Calculated properties

formula	case	method	d$_{min}$(Ta_ads···C_surf), nonbonded [angstrom]	largest adsorption-induced change in Ta-Cl bond length [angstrom]
TaCl$_5$ adsorbed on a freestanding graphene sheet	coverage 0.77 per nm², intact	r²SCAN+rVV10	3.91	-0.088